Relaxed structures from a DFT study of these cases:
- a 2-atom Re cluster on bare wurtzite ZnO(10-10)
- a single Re adatom on bare wurtzite ZnO(10-10)
- a 3-atom Re cluster on bare wurtzite ZnO(10-10)
- a 4-atom Re cluster on bare wurtzite ZnO(10-10)
- a 5-atom Re cluster on bare wurtzite ZnO(10-10)
- a 6-atom Re cluster on bare wurtzite ZnO(10-10)

They can include metastable forms and reference structures, such as a clean host or a free molecule. Learned potentials proposed many of the starting structures, and made any amorphous part.

A slab (O64Re4Zn64), relaxed in r2SCAN+rVV10 with the first 64 atoms held:
132
Lattice="12.9027 0 0 0 10.3924 0 0 0 27.8" pbc="T T F"
O 1.607 1.972 2
O 4.833 1.972 2
O 8.059 1.972 2
O 11.284 1.972 2
O 1.607 7.168 2
O 4.833 7.168 2
O 8.059 7.168 2
O 11.284 7.168 2
Zn 1.607 0.163 2.344
Zn 4.833 0.163 2.344
Zn 8.059 0.163 2.344
Zn 11.284 0.163 2.344
Zn 1.607 5.359 2.344
Zn 4.833 5.359 2.344
Zn 8.059 5.359 2.344
Zn 11.284 5.359 2.344
Zn 3.22 2.578 2.815
Zn 6.446 2.578 2.815
Zn 9.671 2.578 2.815
Zn 12.897 2.578 2.815
Zn 3.22 7.774 2.815
Zn 6.446 7.774 2.815
Zn 9.671 7.774 2.815
Zn 12.897 7.774 2.815
O 3.22 4.541 2.964
O 6.446 4.541 2.964
O 9.671 4.541 2.964
O 12.897 4.541 2.964
O 3.22 9.737 2.964
O 6.446 9.737 2.964
O 9.671 9.737 2.964
O 12.897 9.737 2.964
O 3.22 1.941 4.765
O 6.446 1.941 4.765
O 9.671 1.941 4.765
O 12.897 1.941 4.765
O 3.22 7.137 4.765
O 6.446 7.137 4.765
O 9.671 7.137 4.765
O 12.897 7.137 4.765
Zn 3.22 5.179 4.878
Zn 6.446 5.179 4.878
Zn 9.671 5.179 4.878
Zn 12.897 5.179 4.878
Zn 3.22 10.376 4.878
Zn 6.446 10.376 4.878
Zn 9.671 10.376 4.878
Zn 12.897 10.376 4.878
Zn 1.607 2.556 5.675
Zn 4.833 2.556 5.675
Zn 8.059 2.556 5.675
Zn 11.284 2.556 5.675
Zn 1.607 7.752 5.675
Zn 4.833 7.752 5.675
Zn 8.059 7.752 5.675
Zn 11.284 7.752 5.675
O 1.607 4.53 5.758
O 4.833 4.53 5.758
O 8.059 4.53 5.758
O 11.284 4.53 5.758
O 1.607 9.726 5.758
O 4.833 9.726 5.758
O 8.059 9.726 5.758
O 11.284 9.726 5.758
O 4.799 1.915 7.523
O 8.096 1.914 7.522
O 1.597 1.91 7.553
O 11.295 1.911 7.553
Zn 4.786 5.205 7.602
Zn 8.106 5.205 7.602
O 1.616 7.115 7.583
O 11.277 7.115 7.583
O 4.833 7.169 7.584
O 8.06 7.169 7.584
Zn 1.609 10.327 7.643
Zn 4.831 10.342 7.631
Zn 8.061 10.342 7.63
Zn 11.284 10.328 7.642
Zn 1.608 5.136 7.662
Zn 11.283 5.136 7.663
Zn 6.447 2.701 8.19
Zn 3.204 2.608 8.386
Zn 9.688 2.609 8.388
Zn 12.897 2.539 8.457
O 6.446 4.644 8.499
Zn 3.214 7.736 8.501
Zn 9.678 7.736 8.502
Zn 6.447 7.759 8.484
Zn 12.897 7.76 8.46
O 12.897 4.507 8.594
O 3.253 4.562 8.643
O 9.639 4.562 8.646
O 3.242 9.707 8.607
O 6.445 9.725 8.64
O 9.65 9.707 8.605
O 12.897 9.724 8.592
O 6.452 2.052 9.989
O 3.132 1.929 10.268
O 9.764 1.931 10.27
Zn 6.448 5.23 10.349
Zn 6.454 0.136 10.391
O 12.898 1.901 10.393
O 12.898 7.105 10.382
Zn 12.898 5.148 10.532
O 3.279 7.102 10.456
O 9.613 7.104 10.457
O 6.448 7.211 10.471
Zn 12.897 10.323 10.547
Zn 3.09 10.375 10.459
Zn 9.805 10.376 10.456
Zn 3.315 5.121 10.604
Zn 9.578 5.123 10.606
Zn 4.8 2.536 10.946
Zn 8.099 2.542 10.953
Zn 1.576 2.778 10.994
Zn 11.319 2.781 10.997
Zn 1.611 7.873 11.043
Zn 11.283 7.872 11.043
Zn 4.825 7.961 11.139
Zn 8.069 7.965 11.142
O 1.649 4.582 11.374
O 11.244 4.585 11.375
O 1.599 9.694 11.4
O 11.292 9.693 11.401
O 5.034 4.449 11.515
O 7.858 4.452 11.522
O 4.698 9.801 11.632
O 8.185 9.813 11.615
Re 6.444 3.406 12.798
Re 5.365 0.861 12.851
Re 7.519 0.866 12.857
Re 6.436 2.361 14.698

A slab (O64Re4Zn64), relaxed in r2SCAN+rVV10 with the first 64 atoms held:
132
Lattice="12.9027 0 0 0 10.3924 0 0 0 27.8" pbc="T T F"
O 1.607 1.972 2
O 4.833 1.972 2
O 8.059 1.972 2
O 11.284 1.972 2
O 1.607 7.168 2
O 4.833 7.168 2
O 8.059 7.168 2
O 11.284 7.168 2
Zn 1.607 0.163 2.344
Zn 4.833 0.163 2.344
Zn 8.059 0.163 2.344
Zn 11.284 0.163 2.344
Zn 1.607 5.359 2.344
Zn 4.833 5.359 2.344
Zn 8.059 5.359 2.344
Zn 11.284 5.359 2.344
Zn 3.22 2.578 2.815
Zn 6.446 2.578 2.815
Zn 9.671 2.578 2.815
Zn 12.897 2.578 2.815
Zn 3.22 7.774 2.815
Zn 6.446 7.774 2.815
Zn 9.671 7.774 2.815
Zn 12.897 7.774 2.815
O 3.22 4.541 2.964
O 6.446 4.541 2.964
O 9.671 4.541 2.964
O 12.897 4.541 2.964
O 3.22 9.737 2.964
O 6.446 9.737 2.964
O 9.671 9.737 2.964
O 12.897 9.737 2.964
O 3.22 1.941 4.765
O 6.446 1.941 4.765
O 9.671 1.941 4.765
O 12.897 1.941 4.765
O 3.22 7.137 4.765
O 6.446 7.137 4.765
O 9.671 7.137 4.765
O 12.897 7.137 4.765
Zn 3.22 5.179 4.878
Zn 6.446 5.179 4.878
Zn 9.671 5.179 4.878
Zn 12.897 5.179 4.878
Zn 3.22 10.376 4.878
Zn 6.446 10.376 4.878
Zn 9.671 10.376 4.878
Zn 12.897 10.376 4.878
Zn 1.607 2.556 5.675
Zn 4.833 2.556 5.675
Zn 8.059 2.556 5.675
Zn 11.284 2.556 5.675
Zn 1.607 7.752 5.675
Zn 4.833 7.752 5.675
Zn 8.059 7.752 5.675
Zn 11.284 7.752 5.675
O 1.607 4.53 5.758
O 4.833 4.53 5.758
O 8.059 4.53 5.758
O 11.284 4.53 5.758
O 1.607 9.726 5.758
O 4.833 9.726 5.758
O 8.059 9.726 5.758
O 11.284 9.726 5.758
O 1.573 1.93 7.528
O 4.869 1.924 7.543
O 8.047 1.938 7.592
O 11.305 1.942 7.574
Zn 1.542 5.194 7.597
Zn 4.885 5.184 7.61
O 1.589 7.149 7.558
O 4.827 7.141 7.56
O 8.059 7.124 7.564
O 11.306 7.134 7.582
Zn 4.837 10.346 7.637
Zn 8.076 10.347 7.642
Zn 1.548 10.359 7.597
Zn 8.064 5.15 7.657
Zn 11.29 5.155 7.664
Zn 11.313 10.353 7.657
Zn 3.21 2.632 8.277
O 3.217 4.568 8.426
Zn 0.022 2.604 8.511
Zn 6.437 2.559 8.499
Zn 9.684 2.568 8.463
Zn 0.01 7.747 8.541
Zn 3.213 7.719 8.486
Zn 6.436 7.757 8.481
Zn 9.677 7.765 8.465
O 3.189 9.686 8.456
O 9.687 9.729 8.535
O 6.435 4.509 8.576
O 9.672 4.533 8.578
O 0.009 4.569 8.602
O 0.012 9.723 8.605
O 6.447 9.734 8.55
O 3.202 1.872 10.053
Zn 2.794 10.184 10.242
Zn 3.034 5.151 10.25
O 6.443 7.063 10.312
O 9.659 1.913 10.386
O 12.899 2.009 10.377
O 0.056 7.066 10.446
O 3.08 7.154 10.376
O 9.692 7.154 10.393
Zn 0.144 0.038 10.532
O 6.438 2.076 10.515
Zn 6.43 5.056 10.504
Zn 9.695 5.19 10.53
Zn 6.411 10.221 10.481
Zn 9.722 10.325 10.488
Zn 0.098 5.055 10.604
Zn 11.274 2.744 11.001
Zn 8.007 7.875 11.009
Zn 11.337 7.925 11.012
Zn 8.132 2.76 11.106
Re 4.658 1.567 11.203
O 8.065 9.72 11.229
O 11.388 9.762 11.238
O 11.306 4.562 11.344
Zn 1.575 7.856 11.339
O 1.734 4.3 11.385
O 8.06 4.582 11.354
O 4.676 5.115 11.421
Zn 4.79 7.11 11.425
Zn 1.516 2.346 11.66
Re 4.41 9.911 12.333
Zn 3.725 3.833 12.475
Re 1.86 10.158 12.599
O 5.23 8.336 12.804
O 1.105 8.645 13.167
Re 3.424 1.426 13.344

A slab (O64Re4Zn64), relaxed in PBEsol with the first 64 atoms held:
132
Lattice="12.9027 0 0 0 10.3924 0 0 0 27.8" pbc="T T F"
O 1.607 1.972 2
O 4.833 1.972 2
O 8.059 1.972 2
O 11.284 1.972 2
O 1.607 7.168 2
O 4.833 7.168 2
O 8.059 7.168 2
O 11.284 7.168 2
Zn 1.607 0.163 2.344
Zn 4.833 0.163 2.344
Zn 8.059 0.163 2.344
Zn 11.284 0.163 2.344
Zn 1.607 5.359 2.344
Zn 4.833 5.359 2.344
Zn 8.059 5.359 2.344
Zn 11.284 5.359 2.344
Zn 3.22 2.578 2.815
Zn 6.446 2.578 2.815
Zn 9.671 2.578 2.815
Zn 12.897 2.578 2.815
Zn 3.22 7.774 2.815
Zn 6.446 7.774 2.815
Zn 9.671 7.774 2.815
Zn 12.897 7.774 2.815
O 3.22 4.541 2.964
O 6.446 4.541 2.964
O 9.671 4.541 2.964
O 12.897 4.541 2.964
O 3.22 9.737 2.964
O 6.446 9.737 2.964
O 9.671 9.737 2.964
O 12.897 9.737 2.964
O 3.22 1.941 4.765
O 6.446 1.941 4.765
O 9.671 1.941 4.765
O 12.897 1.941 4.765
O 3.22 7.137 4.765
O 6.446 7.137 4.765
O 9.671 7.137 4.765
O 12.897 7.137 4.765
Zn 3.22 5.179 4.878
Zn 6.446 5.179 4.878
Zn 9.671 5.179 4.878
Zn 12.897 5.179 4.878
Zn 3.22 10.376 4.878
Zn 6.446 10.376 4.878
Zn 9.671 10.376 4.878
Zn 12.897 10.376 4.878
Zn 1.607 2.556 5.675
Zn 4.833 2.556 5.675
Zn 8.059 2.556 5.675
Zn 11.284 2.556 5.675
Zn 1.607 7.752 5.675
Zn 4.833 7.752 5.675
Zn 8.059 7.752 5.675
Zn 11.284 7.752 5.675
O 1.607 4.53 5.758
O 4.833 4.53 5.758
O 8.059 4.53 5.758
O 11.284 4.53 5.758
O 1.607 9.726 5.758
O 4.833 9.726 5.758
O 8.059 9.726 5.758
O 11.284 9.726 5.758
O 1.58 7.115 7.532
O 4.875 7.107 7.524
O 8.054 1.921 7.589
O 11.292 1.931 7.593
O 1.61 1.957 7.591
O 4.822 1.96 7.595
Zn 1.616 5.142 7.635
Zn 4.821 5.137 7.635
Zn 8.07 5.133 7.639
Zn 11.285 5.128 7.646
O 8.081 7.109 7.557
O 11.261 7.104 7.551
Zn 11.264 10.347 7.645
Zn 1.595 10.387 7.622
Zn 4.852 10.389 7.622
Zn 8.061 10.336 7.656
Zn 3.232 7.913 8.172
Zn 6.473 7.809 8.377
Zn 12.868 7.806 8.365
Zn 3.212 2.525 8.527
Zn 6.447 2.54 8.492
Zn 9.67 2.568 8.474
Zn 12.899 2.556 8.498
Zn 9.674 7.746 8.475
O 0.021 4.524 8.617
O 6.43 4.51 8.587
O 9.675 4.532 8.612
O 9.667 9.714 8.615
O 0.011 9.763 8.609
O 3.226 9.838 8.629
O 6.414 9.763 8.648
O 3.215 4.498 8.653
O 3.26 7.184 9.959
O 12.806 7.115 10.247
O 6.54 7.137 10.263
O 9.668 1.906 10.406
Zn 6.6 5.188 10.426
Zn 3.224 5.267 10.433
O 9.685 7.106 10.415
O 6.391 1.914 10.471
O 0.062 1.958 10.479
Zn 12.768 5.174 10.479
Zn 3.247 10.366 10.539
Zn 12.875 10.375 10.506
O 3.199 1.97 10.554
Zn 9.68 5.138 10.566
Zn 6.43 10.331 10.578
Zn 9.662 10.34 10.56
Zn 1.629 7.63 10.823
Zn 4.846 7.702 10.909
Zn 8.058 2.714 11.033
Zn 11.274 2.711 11.041
Zn 8.095 7.972 11.009
Zn 11.277 7.983 11.005
Zn 4.835 2.8 11.097
Zn 1.601 2.864 11.152
O 8.065 4.526 11.423
O 11.28 4.521 11.443
O 8.032 9.767 11.439
O 11.309 9.782 11.421
O 4.933 4.672 11.531
O 1.616 9.642 11.494
O 1.525 4.733 11.683
O 4.775 9.622 11.677
Re 4.394 6.094 12.901
Re 2.207 6.183 12.974
Re 1.977 8.577 13.133
Re 4.161 8.471 13.253

A slab (O64Re4Zn64), relaxed in rev-vdW-DF2 with the first 64 atoms held:
132
Lattice="12.9027 0 0 0 10.3924 0 0 0 27.8" pbc="T T F"
O 1.607 1.972 2
O 4.833 1.972 2
O 8.059 1.972 2
O 11.284 1.972 2
O 1.607 7.168 2
O 4.833 7.168 2
O 8.059 7.168 2
O 11.284 7.168 2
Zn 1.607 0.163 2.344
Zn 4.833 0.163 2.344
Zn 8.059 0.163 2.344
Zn 11.284 0.163 2.344
Zn 1.607 5.359 2.344
Zn 4.833 5.359 2.344
Zn 8.059 5.359 2.344
Zn 11.284 5.359 2.344
Zn 3.22 2.578 2.815
Zn 6.446 2.578 2.815
Zn 9.671 2.578 2.815
Zn 12.897 2.578 2.815
Zn 3.22 7.774 2.815
Zn 6.446 7.774 2.815
Zn 9.671 7.774 2.815
Zn 12.897 7.774 2.815
O 3.22 4.541 2.964
O 6.446 4.541 2.964
O 9.671 4.541 2.964
O 12.897 4.541 2.964
O 3.22 9.737 2.964
O 6.446 9.737 2.964
O 9.671 9.737 2.964
O 12.897 9.737 2.964
O 3.22 1.941 4.765
O 6.446 1.941 4.765
O 9.671 1.941 4.765
O 12.897 1.941 4.765
O 3.22 7.137 4.765
O 6.446 7.137 4.765
O 9.671 7.137 4.765
O 12.897 7.137 4.765
Zn 3.22 5.179 4.878
Zn 6.446 5.179 4.878
Zn 9.671 5.179 4.878
Zn 12.897 5.179 4.878
Zn 3.22 10.376 4.878
Zn 6.446 10.376 4.878
Zn 9.671 10.376 4.878
Zn 12.897 10.376 4.878
Zn 1.607 2.556 5.675
Zn 4.833 2.556 5.675
Zn 8.059 2.556 5.675
Zn 11.284 2.556 5.675
Zn 1.607 7.752 5.675
Zn 4.833 7.752 5.675
Zn 8.059 7.752 5.675
Zn 11.284 7.752 5.675
O 1.607 4.53 5.758
O 4.833 4.53 5.758
O 8.059 4.53 5.758
O 11.284 4.53 5.758
O 1.607 9.726 5.758
O 4.833 9.726 5.758
O 8.059 9.726 5.758
O 11.284 9.726 5.758
O 8.053 1.931 7.614
O 11.289 1.931 7.614
O 1.61 1.953 7.61
O 4.83 1.954 7.611
O 1.578 7.12 7.555
O 4.864 7.12 7.554
O 8.081 7.111 7.577
O 11.261 7.11 7.576
Zn 1.592 10.372 7.649
Zn 4.849 10.373 7.649
Zn 1.605 5.136 7.651
Zn 4.836 5.137 7.651
Zn 8.068 5.123 7.669
Zn 11.275 5.123 7.669
Zn 8.07 10.336 7.678
Zn 11.271 10.336 7.677
Zn 3.221 7.879 8.286
Zn 6.474 7.797 8.438
Zn 12.868 7.795 8.436
Zn 9.671 2.558 8.542
Zn 9.672 7.733 8.541
Zn 3.22 2.507 8.573
Zn 6.444 2.534 8.56
Zn 12.899 2.534 8.559
O 3.221 4.491 8.646
O 0.013 4.517 8.657
O 6.428 4.517 8.657
O 9.672 4.536 8.678
O 9.671 9.716 8.673
O 0.017 9.765 8.686
O 3.22 9.828 8.686
O 6.422 9.767 8.69
O 3.225 7.154 10.098
O 6.534 7.129 10.334
O 12.81 7.124 10.333
Zn 3.219 5.207 10.449
O 9.669 1.911 10.491
Zn 6.571 5.168 10.527
Zn 12.775 5.162 10.53
O 9.675 7.106 10.496
O 0.064 1.944 10.555
O 6.376 1.945 10.558
O 3.218 1.989 10.615
Zn 6.445 10.348 10.628
Zn 9.67 10.33 10.639
Zn 12.896 10.346 10.62
Zn 3.222 10.376 10.606
Zn 9.674 5.126 10.657
Zn 1.605 7.641 11.018
Zn 4.84 7.66 11.024
Zn 8.06 2.692 11.203
Zn 11.281 2.686 11.204
Zn 8.078 7.945 11.167
Zn 11.271 7.947 11.167
Zn 1.602 2.819 11.301
Zn 4.834 2.819 11.297
O 8.049 4.53 11.548
O 11.296 4.524 11.549
O 8.03 9.768 11.543
O 11.312 9.771 11.541
O 1.589 4.749 11.675
O 4.856 4.749 11.67
O 1.65 9.642 11.681
O 4.787 9.645 11.691
Re 4.316 6.13 13.147
Re 2.136 6.135 13.153
Re 2.115 8.575 13.339
Re 4.304 8.569 13.349

A slab (O64Re4Zn64), relaxed in PBEsol with the first 64 atoms held:
132
Lattice="12.9027 0 0 0 10.3924 0 0 0 27.8" pbc="T T F"
O 1.607 1.972 2
O 4.833 1.972 2
O 8.059 1.972 2
O 11.284 1.972 2
O 1.607 7.168 2
O 4.833 7.168 2
O 8.059 7.168 2
O 11.284 7.168 2
Zn 1.607 0.163 2.344
Zn 4.833 0.163 2.344
Zn 8.059 0.163 2.344
Zn 11.284 0.163 2.344
Zn 1.607 5.359 2.344
Zn 4.833 5.359 2.344
Zn 8.059 5.359 2.344
Zn 11.284 5.359 2.344
Zn 3.22 2.578 2.815
Zn 6.446 2.578 2.815
Zn 9.671 2.578 2.815
Zn 12.897 2.578 2.815
Zn 3.22 7.774 2.815
Zn 6.446 7.774 2.815
Zn 9.671 7.774 2.815
Zn 12.897 7.774 2.815
O 3.22 4.541 2.964
O 6.446 4.541 2.964
O 9.671 4.541 2.964
O 12.897 4.541 2.964
O 3.22 9.737 2.964
O 6.446 9.737 2.964
O 9.671 9.737 2.964
O 12.897 9.737 2.964
O 3.22 1.941 4.765
O 6.446 1.941 4.765
O 9.671 1.941 4.765
O 12.897 1.941 4.765
O 3.22 7.137 4.765
O 6.446 7.137 4.765
O 9.671 7.137 4.765
O 12.897 7.137 4.765
Zn 3.22 5.179 4.878
Zn 6.446 5.179 4.878
Zn 9.671 5.179 4.878
Zn 12.897 5.179 4.878
Zn 3.22 10.376 4.878
Zn 6.446 10.376 4.878
Zn 9.671 10.376 4.878
Zn 12.897 10.376 4.878
Zn 1.607 2.556 5.675
Zn 4.833 2.556 5.675
Zn 8.059 2.556 5.675
Zn 11.284 2.556 5.675
Zn 1.607 7.752 5.675
Zn 4.833 7.752 5.675
Zn 8.059 7.752 5.675
Zn 11.284 7.752 5.675
O 1.607 4.53 5.758
O 4.833 4.53 5.758
O 8.059 4.53 5.758
O 11.284 4.53 5.758
O 1.607 9.726 5.758
O 4.833 9.726 5.758
O 8.059 9.726 5.758
O 11.284 9.726 5.758
O 1.585 1.914 7.547
O 4.773 1.916 7.504
O 8.076 1.923 7.529
O 11.299 1.905 7.543
Zn 4.8 5.2 7.613
Zn 8.087 5.195 7.614
O 1.641 7.125 7.607
O 11.275 7.123 7.604
O 4.846 7.157 7.59
O 8.048 7.154 7.591
Zn 4.819 10.343 7.615
Zn 8.056 10.344 7.632
Zn 11.284 10.32 7.642
Zn 1.614 5.146 7.669
Zn 11.287 5.145 7.668
Zn 1.624 10.328 7.656
Zn 6.414 2.713 8.207
Zn 9.687 2.629 8.349
Zn 3.198 2.626 8.381
Zn 12.892 2.534 8.466
Zn 9.652 7.706 8.539
Zn 0.007 7.764 8.475
O 12.9 4.508 8.605
O 6.446 4.648 8.56
O 9.636 4.569 8.648
Zn 3.256 7.726 8.555
Zn 6.448 7.696 8.567
O 3.249 9.701 8.607
O 6.443 9.669 8.552
O 9.646 9.686 8.596
O 12.899 9.727 8.584
O 3.26 4.577 8.658
O 6.31 1.924 9.922
O 3.017 1.918 10.213
O 9.815 1.91 10.2
Zn 6.182 10.369 10.308
O 12.866 1.889 10.41
Zn 6.425 5.17 10.45
O 0.026 7.118 10.413
Zn 9.839 10.347 10.427
Zn 0 5.162 10.545
O 3.4 7.104 10.528
O 9.561 7.062 10.492
Zn 0.04 10.303 10.545
Zn 3.27 10.347 10.497
Zn 3.363 5.101 10.628
Zn 9.53 5.054 10.622
O 6.435 7.17 10.572
Zn 8.045 1.947 10.837
Zn 1.524 2.815 10.976
Zn 11.303 2.81 10.988
Zn 11.254 7.827 11.023
Zn 1.69 7.859 11.022
Zn 4.641 2.188 11.113
Zn 4.868 8.132 11.31
O 1.684 9.693 11.318
O 1.669 4.606 11.382
O 11.236 4.605 11.384
Zn 8.045 7.885 11.36
O 11.307 9.659 11.361
O 5.042 4.191 11.571
O 7.857 4.256 11.6
Re 6.525 3.062 12.467
Re 5.184 0.093 12.643
Re 7.497 0.314 12.743
O 8.371 9.082 12.776
O 4.333 8.998 13.133
Re 6.582 1.819 14.29

A slab (O64Re4Zn64), relaxed in rev-vdW-DF2 with the first 64 atoms held:
132
Lattice="12.9027 0 0 0 10.3924 0 0 0 27.8" pbc="T T F"
O 1.607 1.972 2
O 4.833 1.972 2
O 8.059 1.972 2
O 11.284 1.972 2
O 1.607 7.168 2
O 4.833 7.168 2
O 8.059 7.168 2
O 11.284 7.168 2
Zn 1.607 0.163 2.344
Zn 4.833 0.163 2.344
Zn 8.059 0.163 2.344
Zn 11.284 0.163 2.344
Zn 1.607 5.359 2.344
Zn 4.833 5.359 2.344
Zn 8.059 5.359 2.344
Zn 11.284 5.359 2.344
Zn 3.22 2.578 2.815
Zn 6.446 2.578 2.815
Zn 9.671 2.578 2.815
Zn 12.897 2.578 2.815
Zn 3.22 7.774 2.815
Zn 6.446 7.774 2.815
Zn 9.671 7.774 2.815
Zn 12.897 7.774 2.815
O 3.22 4.541 2.964
O 6.446 4.541 2.964
O 9.671 4.541 2.964
O 12.897 4.541 2.964
O 3.22 9.737 2.964
O 6.446 9.737 2.964
O 9.671 9.737 2.964
O 12.897 9.737 2.964
O 3.22 1.941 4.765
O 6.446 1.941 4.765
O 9.671 1.941 4.765
O 12.897 1.941 4.765
O 3.22 7.137 4.765
O 6.446 7.137 4.765
O 9.671 7.137 4.765
O 12.897 7.137 4.765
Zn 3.22 5.179 4.878
Zn 6.446 5.179 4.878
Zn 9.671 5.179 4.878
Zn 12.897 5.179 4.878
Zn 3.22 10.376 4.878
Zn 6.446 10.376 4.878
Zn 9.671 10.376 4.878
Zn 12.897 10.376 4.878
Zn 1.607 2.556 5.675
Zn 4.833 2.556 5.675
Zn 8.059 2.556 5.675
Zn 11.284 2.556 5.675
Zn 1.607 7.752 5.675
Zn 4.833 7.752 5.675
Zn 8.059 7.752 5.675
Zn 11.284 7.752 5.675
O 1.607 4.53 5.758
O 4.833 4.53 5.758
O 8.059 4.53 5.758
O 11.284 4.53 5.758
O 1.607 9.726 5.758
O 4.833 9.726 5.758
O 8.059 9.726 5.758
O 11.284 9.726 5.758
O 4.778 1.913 7.524
O 8.079 1.919 7.546
O 1.586 1.917 7.57
O 11.298 1.907 7.568
Zn 4.798 5.191 7.638
Zn 8.089 5.186 7.639
O 1.636 7.126 7.625
O 11.274 7.126 7.625
O 4.848 7.16 7.612
O 8.05 7.157 7.612
Zn 4.826 10.328 7.642
Zn 1.613 5.136 7.696
Zn 11.286 5.137 7.695
Zn 1.622 10.322 7.68
Zn 8.053 10.331 7.661
Zn 11.286 10.312 7.668
Zn 6.42 2.688 8.273
Zn 3.202 2.611 8.44
Zn 9.685 2.611 8.415
Zn 12.892 2.524 8.527
Zn 0.005 7.751 8.535
O 6.446 4.644 8.608
Zn 3.251 7.712 8.604
Zn 6.45 7.691 8.62
Zn 9.653 7.694 8.598
O 6.443 9.675 8.63
O 12.9 9.728 8.645
O 12.899 4.511 8.662
O 3.259 4.576 8.714
O 9.636 4.566 8.704
O 3.25 9.7 8.658
O 9.646 9.687 8.655
O 6.32 1.941 10.02
O 3.034 1.917 10.292
O 9.801 1.911 10.289
Zn 6.176 10.377 10.409
O 12.867 1.889 10.485
Zn 6.429 5.146 10.515
O 0.026 7.119 10.49
Zn 9.842 10.339 10.501
Zn -0.001 5.148 10.621
O 3.385 7.1 10.584
O 9.568 7.062 10.566
O 6.44 7.165 10.642
Zn 0.049 10.294 10.625
Zn 3.285 10.335 10.563
Zn 9.535 5.043 10.703
Zn 3.355 5.091 10.712
Zn 8.042 2.024 10.989
Zn 1.537 2.775 11.13
Zn 11.298 2.772 11.147
Zn 4.656 2.218 11.217
Zn 1.684 7.847 11.172
Zn 11.258 7.813 11.176
Zn 4.867 8.056 11.45
O 1.701 9.701 11.438
O 1.663 4.59 11.498
O 11.237 4.592 11.5
Zn 8.048 7.833 11.5
O 11.308 9.667 11.475
O 5.031 4.232 11.684
O 7.856 4.248 11.694
Re 6.497 3.088 12.657
Re 5.196 0.105 12.783
Re 7.486 0.332 12.889
O 8.399 9.101 12.861
O 4.396 8.93 13.203
Re 6.582 1.844 14.48

A slab (O64Re5Zn64, net moment 1 μB), relaxed in r2SCAN+rVV10 with the first 64 atoms held:
133
Lattice="12.9027 0 0 0 10.3924 0 0 0 27.8" pbc="T T F"
O 1.607 1.972 2
O 4.833 1.972 2
O 8.059 1.972 2
O 11.284 1.972 2
O 1.607 7.168 2
O 4.833 7.168 2
O 8.059 7.168 2
O 11.284 7.168 2
Zn 1.607 0.163 2.344
Zn 4.833 0.163 2.344
Zn 8.059 0.163 2.344
Zn 11.284 0.163 2.344
Zn 1.607 5.359 2.344
Zn 4.833 5.359 2.344
Zn 8.059 5.359 2.344
Zn 11.284 5.359 2.344
Zn 3.22 2.578 2.815
Zn 6.446 2.578 2.815
Zn 9.671 2.578 2.815
Zn 12.897 2.578 2.815
Zn 3.22 7.774 2.815
Zn 6.446 7.774 2.815
Zn 9.671 7.774 2.815
Zn 12.897 7.774 2.815
O 3.22 4.541 2.964
O 6.446 4.541 2.964
O 9.671 4.541 2.964
O 12.897 4.541 2.964
O 3.22 9.737 2.964
O 6.446 9.737 2.964
O 9.671 9.737 2.964
O 12.897 9.737 2.964
O 3.22 1.941 4.765
O 6.446 1.941 4.765
O 9.671 1.941 4.765
O 12.897 1.941 4.765
O 3.22 7.137 4.765
O 6.446 7.137 4.765
O 9.671 7.137 4.765
O 12.897 7.137 4.765
Zn 3.22 5.179 4.878
Zn 6.446 5.179 4.878
Zn 9.671 5.179 4.878
Zn 12.897 5.179 4.878
Zn 3.22 10.376 4.878
Zn 6.446 10.376 4.878
Zn 9.671 10.376 4.878
Zn 12.897 10.376 4.878
Zn 1.607 2.556 5.675
Zn 4.833 2.556 5.675
Zn 8.059 2.556 5.675
Zn 11.284 2.556 5.675
Zn 1.607 7.752 5.675
Zn 4.833 7.752 5.675
Zn 8.059 7.752 5.675
Zn 11.284 7.752 5.675
O 1.607 4.53 5.758
O 4.833 4.53 5.758
O 8.059 4.53 5.758
O 11.284 4.53 5.758
O 1.607 9.726 5.758
O 4.833 9.726 5.758
O 8.059 9.726 5.758
O 11.284 9.726 5.758
O 4.849 1.943 7.542
O 1.6 1.952 7.571
O 8.057 1.951 7.58
O 11.302 1.958 7.588
Zn 1.516 5.213 7.563
Zn 4.867 5.17 7.589
Zn 8.097 5.168 7.624
O 4.846 7.132 7.562
O 8.05 7.128 7.561
O 11.264 7.14 7.599
O 1.599 7.172 7.578
Zn 1.583 10.372 7.632
Zn 4.848 10.368 7.626
Zn 8.068 10.358 7.64
Zn 11.283 10.357 7.642
Zn 11.294 5.169 7.658
O 3.164 4.469 8.308
Zn 3.263 7.88 8.419
Zn 3.255 2.501 8.488
Zn 6.421 2.527 8.524
Zn 0.014 2.6 8.478
Zn 9.664 2.568 8.473
O 6.471 4.505 8.497
Zn 6.455 7.804 8.531
Zn 9.609 7.763 8.548
Zn 12.881 7.793 8.489
O 9.681 9.73 8.537
O 3.212 9.812 8.524
O 6.449 9.756 8.513
O 9.69 4.537 8.597
O 12.893 9.755 8.576
O 0.02 4.573 8.653
Zn 3.072 5.365 9.948
Zn 6.396 5.291 10.269
O 3.171 7.213 10.284
O 6.354 1.839 10.383
O 3.3 1.916 10.379
O 9.697 1.901 10.388
O 0.062 2.03 10.43
O 0.017 7.137 10.432
O 6.454 7.187 10.367
Zn -0.001 0.023 10.51
Zn 9.758 5.214 10.492
O 9.599 7.141 10.454
Zn 6.392 10.182 10.495
Zn 3.276 10.32 10.503
Zn 9.651 10.266 10.49
Zn 0.051 5.193 10.585
O 4.66 4.503 10.786
Zn 11.277 2.735 11.014
Zn 11.24 7.933 11.006
Zn 1.623 8.041 11.017
Zn 8.003 2.386 11.086
Zn 1.728 2.689 11.067
O 8.076 4.354 11.228
O 4.801 9.566 11.302
O 8.046 9.73 11.299
O 1.612 9.85 11.346
O 11.305 9.759 11.303
O 11.34 4.554 11.373
Zn 4.87 2.477 11.496
O 1.872 4.593 11.497
Zn 4.811 7.671 11.522
Zn 7.944 7.834 11.65
Re 3.725 4.722 12.482
Re 7.186 4.877 12.873
Re 5.221 6.227 13.652
Re 5.284 3.703 13.81
Re 7.572 6.763 13.983
